Crystal & Space group & System & Functional & Result & measured \\
\hline
Co$_2$Bi$_2$Cr$_2$O$_9$ & P2$_1$/c, no. 14 & - & PBE+U & largest spin moment on one atom 2.690 μB & - \\
AuFeZr$_2$F$_{11}$ & C2/m, no. 12 & - & PBE+U & largest spin moment on one atom 3.800 μB & - \\
Ba$_3$Fe$_2$TeO$_9$ & P6$_3$mc, no. 186 & - & DFT-r2SCAN & largest spin moment on one atom 3.970 μB & - \\
super-tetragonal BiFeO$_3$ & - & +1.5% (001) biaxial strain & rev-vdW-DF2 & largest spin moment on one atom 3.671 μB; energy relative to the unstrained cell 3.399 meV/atom; mean in-plane stress, positive in tension 2.824 GPa & unstrained BiFeO3 (perovskite, R3c): ordered moment = 3.7 μB (for Fe, neutron diffraction) \\